{"compound": "LiV2O3(PO4)", "space_group": "P21, monoclinic", "method": "r2SCAN+U", "field gradient Vzz (Li) [×10²¹ V/m²]": 0.15, "field gradient's asymmetry (Li)": 0.93, "quadrupole coupling size (Li) [MHz]": 0.146, "highest NQR line (Li) [MHz]": 0.082, "field gradient Vzz (P) [×10²¹ V/m²]": -1.82, "field gradient's asymmetry (P)": 0.33}